DFT results

At the SevenNet-l3i5 (machine-learned potential) level, WMoTi4C4 (Pm, no. 6) shows a transverse speed of sound in a polycrystal of 3.671 km/s and an elastic Debye temperature of 533.8 K.
According to PET-MAD-S 1.6+D3(BJ) (machine-learned potential), Cs4K2Rb2Se3S (Fmm2) has a transverse speed of sound in a polycrystal of 1.212 km/s and an elastic Debye temperature of 115.4 K.
According to MACE-MPA-0 (machine-learned potential), ordered Ta3.5Nb0.5Pt (Amm2, no. 38) has a transverse speed of sound in a polycrystal of 1.871 km/s and an elastic Debye temperature of 241.5 K.
According to PBEsol, AlHg2CuSe2S2 (Fmm2, no. 42) has a transverse speed of sound in a polycrystal of 1.794 km/s and an elastic Debye temperature of 211.3 K.
According to r2SCAN, TaLaN2O (Ima2, no. 46) has a transverse speed of sound in a polycrystal of 3.258 km/s and an elastic Debye temperature of 457.1 K.
According to PET-MAD-S 1.6 (machine-learned potential), Sc4Pd4AgAu3 (Imm2) has a transverse speed of sound in a polycrystal of 1.977 km/s and an elastic Debye temperature of 254.1 K.
At the r2SCAN level, WVN2 (Pmm2, no. 25) shows a transverse speed of sound in a polycrystal of 4.551 km/s and an elastic Debye temperature of 710.6 K.
According to PET-OMat-S (machine-learned potential), Cu2FeCa3O6 (C2/m, no. 12) has a transverse speed of sound in a polycrystal of 3.657 km/s and an elastic Debye temperature of 526.5 K.
According to PBEsol, Sn2GeSiO8 (Cmm2) has a transverse speed of sound in a polycrystal of 4.320 km/s and an elastic Debye temperature of 657.6 K.
At the PBEsol level, Al3Fe2Mn (P4/mmm, no. 123) shows a transverse speed of sound in a polycrystal of 4.151 km/s and an elastic Debye temperature of 602.6 K.
According to r2SCAN, CsFr3Br4Cl4 (Amm2, no. 38) has a transverse speed of sound in a polycrystal of 1.077 km/s and an elastic Debye temperature of 101.5 K.
At the r2SCAN level, Mo2W (Fmmm, no. 69) shows a transverse speed of sound in a polycrystal of 3.240 km/s and an elastic Debye temperature of 429.0 K.
At the PBEsol level, Li2SiSSe2 (Cmc2_1, no. 36) shows a transverse speed of sound in a polycrystal of 2.025 km/s and an elastic Debye temperature of 243.9 K.
According to HSE06, RhIrRuW (Pmmm, no. 47) has a transverse speed of sound in a polycrystal of 3.715 km/s and an elastic Debye temperature of 508.7 K.
At the PET-MAD-S 1.6 (machine-learned potential) level, ordered Rb1.5K0.5Po (P-4m2, no. 115) shows a transverse speed of sound in a polycrystal of 1.333 km/s and an elastic Debye temperature of 117.4 K.
At the PET-OMat-S (machine-learned potential) level, Ni2Fe4TiHf5 (I4/mmm, no. 139) shows a transverse speed of sound in a polycrystal of 2.201 km/s and an elastic Debye temperature of 296.9 K.